Computed values

Al3Ti (I4/mmm, #139), D0_22 structure by RPBE on rescaled r²SCAN geometries (remark: not checked against measurements) → bulk Sharvin conductance per unit area in the [001] direction at 300 K 0.489 ×10¹⁵ S/m²
Ta (Im-3m, #229) by PBEsol + non-self-consistent spin-orbit coupling on rescaled r²SCAN geometries (remark: not checked against measurements) → bulk Sharvin conductance per unit area in the [001] direction at 300 K 1.86 ×10¹⁵ S/m²
Mo (Im-3m, #229) by r2SCAN (remark: not checked against measurements) → bulk Sharvin conductance per unit area in the [100] direction at 300 K 1.23 ×10¹⁵ S/m²
RhAl (Pm-3m, #221) by r2SCAN (remark: not checked against measurements) → bulk Sharvin conductance per unit area in the [100] direction at 300 K 0.469 ×10¹⁵ S/m²